{"formula": "NbWMo₂Te₈", "sg": "P-6m2", "xc": "optB88-vdW", "density of states within about 0.4 eV of the Fermi level [states/eV per atom]": 0.325}
{"formula": "LaY5P6", "sg": "C2/m", "xc": "r2SCAN", "calculated band gap [eV]": 0.00}
{"formula": "Sn₃Ge₈Si₃", "sg": "Cm", "case": "In_Ge (site 5 of 8), substituted fraction x = 1/16", "xc": "optB88-vdW", "density of states within about 0.4 eV of the Fermi level [states/eV per atom]": 0.148}
{"formula": "TiHg", "case": "slab cut parallel to the (101) plane, ~14 Å thick, outermost Hg replaced by Pd", "xc": "PBEsol", "remark": "doubtful", "density of states within about 0.2 eV of the Fermi level [states/eV per atom]": 1.154, "spin polarisation near the Fermi level [%]": 1.46, "largest spin moment on one atom [μB]": 0.939}
{"formula": "CoNiCuAl₂", "sg": "P3m1", "case": "Pt_Cu, substituted fraction x = 1/6", "xc": "r2SCAN", "lattice constant a [Å]": 3.926, "lattice constant c [Å]": 4.892, "mean distance from the doped site to its 11 nearest neighbours [Å]": 2.644, "change in volume per atom [%]": 0.856}
{"formula": "TaSe₂H", "sg": "R3m", "case": "2D sheet, 2L", "xc": "HSE06+D3", "cleavage energy [J/m2]": 0.33}
{"formula": "H₂Cd₂O₃", "sg": "P-3m1", "case": "2D sheet, 2L", "xc": "HISS", "calculated smallest direct gap [eV]": 3.185}
{"formula": "MgHgZn₂S₄", "sg": "R3m", "case": "(11-20) facet, 7.8 Å slab", "xc": "HSEsol", "ionization energy [eV]": 6.52}
{"formula": "TaV₃Cu₂", "sg": "Amm2", "xc": "PET-OMAD-S (machine-learned potential)", "shear modulus (Hill average) [GPa]": 52.94, "Young's modulus (Hill average) [GPa]": 143.9, "highest zone-centre vibration of the computed cell [cm⁻¹]": 284.5, "Poisson's ratio (Hill average)": 0.359, "longitudinal speed of sound in a polycrystal [km/s]": 4.995, "transverse speed of sound in a polycrystal [km/s]": 2.342}
{"formula": "Ti₄BiN₂S", "sg": "P-6m2", "case": "(11-20) facet, 6.4 Å slab", "xc": "r2SCAN", "density of states within about 0.2 eV of the Fermi level [states/eV per atom]": 0.620}
{"formula": "K₂LiAlH₆", "sg": "Fm-3m", "xc": "SevenNet-0+D3(BJ) (machine-learned potential)", "formation energy [eV/atom]": -0.39}
{"formula": "NaFeO₆I", "sg": "P312", "xc": "HISS", "net magnetic moment [μB/atom]": 0.22}
{"formula": "BaSrIn₂P₂", "sg": "Imma", "xc": "HSE06", "formation energy [eV/atom]": -0.77}
{"formula": "CaPtPdIn", "sg": "F-43m", "case": "(110) facet, 7.1 Å slab", "xc": "rev-vdW-DF2", "remark": "doubtful: it includes the strain energy of another functional's geometry", "surface energy [J/m2]": 0.93}
{"formula": "YbCuSb₂", "case": "slab cut parallel to the (100) plane, thickness ≈ 13 Å", "xc": "r2SCAN", "work function [eV]": 4.08}
{"formula": "Li2TeF6", "sg": "P-31m", "xc": "PBEsol", "remark": "doubtful", "mean electron effective mass [m_e]": 1.37}
{"formula": "ordered Hf₀.₅Ti₀.₅Br₃", "sg": "P-31m", "case": "Hfᵢ×, 24 atoms per supercell", "xc": "r2SCAN", "density of states within about 0.4 eV of the Fermi level [states/eV per atom]": 0.244, "spin polarisation near the Fermi level [%]": -3.93, "net spin moment of the cell [μB]": 2.002, "largest spin moment on one atom [μB]": 1.283}
{"formula": "Ba₂V₃O₉", "sg": "P2₁", "xc": "PBEsol+U", "largest spin moment on one atom [μB]": 1.007}
{"formula": "Ba₂RuN₂", "sg": "I4/mmm", "case": "V_N×, 25-atom host supercell, chemical potentials taken from the elemental phases", "xc": "SCAN+rVV10", "remark": "doubtful: it includes the strain energy of another functional's geometry", "formation energy [eV]": 2.89}
{"formula": "Mo₃Al₈", "sg": "C2/m", "case": "Zn_Al (site 4 of 4), substituted fraction x = 1/24", "xc": "r²SCAN+SOC", "remark": "doubtful: it includes the strain energy of another functional's geometry", "substitution energy [eV]": 0.66}
{"formula": "ZrCr₆Ge₆", "sg": "P6/mmm", "case": "(10-11) facet, 7.6 Å slab", "xc": "r2SCAN", "remark": "doubtful", "work function [eV]": 4.54}
{"formula": "InGa₃AsSb₃", "sg": "R3m", "case": "(11-20) facet, 10.8 Å slab", "xc": "PBEsol", "ionization energy [eV]": 4.62}
{"formula": "LuAuSi", "sg": "P-6m2", "case": "(11-20) facet, 4.3 Å slab", "xc": "PBEsol", "remark": "doubtful", "density of states within about 0.2 eV of the Fermi level [states/eV per atom]": 0.824}
{"formula": "CoGa₂", "sg": "P2₁/m", "xc": "OFR2", "density of states within about 0.4 eV of the Fermi level [states/eV per atom]": 0.412}
{"formula": "Cd₄ZnSeTe₄", "sg": "I-4m2", "xc": "r2SCAN", "calculated band gap [eV]": 1.10}
{"formula": "CoPt₄Ni", "sg": "P4/mmm", "case": "(110) facet, 5.7 Å slab", "xc": "AM05", "work function [eV]": 5.25}
{"formula": "In3Ga4As2Sb5", "sg": "P1", "case": "neutral Sb vacancy (site 3 of 5), 28-atom cell, from the pure elements", "xc": "WC", "remark": "doubtful: it includes the strain energy of another functional's geometry", "formation energy [eV]": 2.60}
{"formula": "Pt₃Cu₂Al₃", "sg": "P4mm", "xc": "HSE06", "density of states within about 0.4 eV of the Fermi level [states/eV per atom]": 0.282}
{"formula": "PtAuAl4", "sg": "P4/mmm", "xc": "PBEsol", "density of states within about 0.4 eV of the Fermi level [states/eV per atom]": 0.361}
{"formula": "UPS", "sg": "P4/nmm", "case": "N_S, substituted fraction x = 1/8", "xc": "r2SCAN", "remark": "doubtful", "substitution energy [eV]": 1.33}
{"formula": "stannite Cu2HgGeS4", "sg": "I-42m", "case": "(100) surface, 5.5 Å film", "xc": "HSE12", "calculated smallest direct gap [eV]": 2.027, "observed": "bulk Cu2HgGeS4 (high-temperature orthorhombic, Pmn21): band gap 1.6 eV"}
{"formula": "ordered In₀.₅Al₀.₅Sb", "sg": "Cm", "xc": "MACE-MPA-0 (machine-learned potential)", "volume [Å³/atom]": 26.4}